DFT results

| formula | system | functional | remark | initial-state contribution to the Zn 1s binding energy shift from the average over Zn atoms in the defect-free film [eV] | initial-state contribution to the Zn 1s binding energy shift, referenced to the same atom with no defect present [eV] |
|---|---|---|---|---|---|
| amorphous InGaZnO4 generated with a cooling rate of 3 K/ps | Zn atom (bonded to 4 O; 3.68 Å from the defect) at an O vacancy (charge +2; the missing O was bonded to 2 In, 1 Ga and 1 Zn; nearest metals Zn at 2.0 Å, In at 2.4 Å, Ga at 2.6 Å, In at 2.8 Å and Zn at 3.2 Å) | r2SCAN | not checked against measurements; a learned potential made the glass; without the cell's charged background, about 0.2 eV higher per unit of positive charge; with the core hole its sign may differ | -0.78 | -0.18 |
| In-Ga-Zn oxide (amorphous, 1:3:6 metal atomic ratio) | Zn atom (bonded to 4 O; 3.46 Å from the defect) at an O vacancy holding two H (charge +2; as one H on metal and a hydroxyl; the missing O was bonded to 1 Ga and 3 Zn; nearest metals Ga at 1.7 Å, Zn at 2.0 Å, Zn at 2.1 Å, Zn at 2.4 Å and Ga at 3.3 Å) | r2SCAN | not checked against measurements; a learned potential made the glass; includes a lasting rearrangement of the glass; without the cell's charged background, about 0.2 eV higher per unit of positive charge; with the core hole its sign may differ | 0.06 | 0.58 |
| In-Ga-Zn oxide (amorphous, 1:1:2 metal atomic ratio) | Zn atom (bonded to 4 O; 2.72 Å from the defect) at interstitial H (charge -1; as H on metal; nearest metals Ga at 1.7 Å, In at 1.9 Å, Zn at 2.7 Å, In at 3.1 Å and Zn at 3.2 Å) | r2SCAN | not checked against measurements; a learned potential made the glass; usually not the lowest form at this charge; without the cell's charged background, about 0.2 eV higher per unit of positive charge; with the core hole its sign may differ | 0.26 | 0.08 |
| In-Ga-Zn oxide (amorphous, 1:3:2 metal atomic ratio) | Zn atom (bonded to 4 O; 2.61 Å from the defect) at interstitial H (charge +1; as a hydroxyl; nearest metals Ga at 2.5 Å, Zn at 2.6 Å, Zn at 2.6 Å, Zn at 2.7 Å and Zn at 2.7 Å) | r2SCAN | not checked against measurements; a learned potential made the glass; without the cell's charged background, about 0.2 eV higher per unit of positive charge; with the core hole its sign may differ | 0.16 | 0.07 |
| amorphous In-Ga-Zn oxide (In:Ga:Zn = 2:1:1) | Zn atom (bonded to 3 O; 2.82 Å from the defect) at interstitial H (charge -1; as a hydroxyl; nearest metals In at 2.6 Å, In at 2.7 Å, Zn at 2.8 Å, Ga at 2.8 Å and Zn at 3.2 Å) | r2SCAN | not checked against measurements; a learned potential made the glass; it may ionize in a larger cell; metals trap two of the electrons, and in HSE06 such forms are almost never as stable as charge +1; without the cell's charged background, about 0.2 eV higher per unit of positive charge; with the core hole its sign may differ | 0.91 | 0.06 |
| amorphous In-Zn oxide (In:Zn = 1:3) | Zn atom (bonded to 4 O; 2.25 Å from the defect) at interstitial H (charge +1; as a hydroxyl; nearest metals Zn at 2.3 Å, Zn at 2.4 Å, Zn at 2.4 Å, Zn at 2.6 Å and Zn at 2.6 Å) | r2SCAN | not checked against measurements; a learned potential made the glass; without the cell's charged background, about 0.2 eV higher per unit of positive charge; with the core hole its sign may differ | 0.07 | 0.28 |
| amorphous oxide of In and Zn in the atomic ratio 1:5 | Zn atom (bonded to 4 O; 3.96 Å from the defect) at an O vacancy holding two H (charge +2; as one H on metal and a hydroxyl; the missing O was bonded to 3 In; nearest metals In at 2.1 Å, In at 2.2 Å, In at 2.9 Å, Zn at 3.5 Å and In at 3.6 Å) | r2SCAN | not checked against measurements; a learned potential made the glass; without the cell's charged background, about 0.2 eV higher per unit of positive charge; with the core hole its sign may differ | -0.23 | 0.04 |
| amorphous In-Ga-Zn oxide (In:Ga:Zn = 2:1:2) | Zn atom (bonded to 4 O; 3.13 Å from the defect) at interstitial H (charge -1; as H on metal; nearest metals In at 1.9 Å, In at 2.0 Å, Zn at 3.1 Å, Zn at 3.2 Å and In at 3.3 Å) | r2SCAN | not checked against measurements; a learned potential made the glass; the structure isn't a minimum in HSE06; usually not the lowest form at this charge; without the cell's charged background, about 0.2 eV higher per unit of positive charge; with the core hole its sign may differ | 0.06 | -0.05 |